We ran PBEsol on a (110)-oriented chalcopyrite GaCuSe2 surface [I-42d, No. 122] (5.9 Å thick layer) and found that its ionization potential is 5.33 eV. When Bi2Ti6P [P-62m, No. 189] is calculated with HSEsol+SOC, the mean density of states in a window of roughly ±0.2 eV centred on E_F is 0.555 states/eV per atom. We ran r2SCAN on a neutral Ag vacancy in AgGeTaO5 [C2/c] (32-atom cell, from the pure elements) and found that its energy of formation is 0.96 eV. We ran r2SCAN+D3(BJ) on neutral tellurium on the tungsten site (TeW) in WNbS3Te [Pm, No. 6] (36-atom supercell, elemental reference states) and found that its energy of formation is 3.92 eV.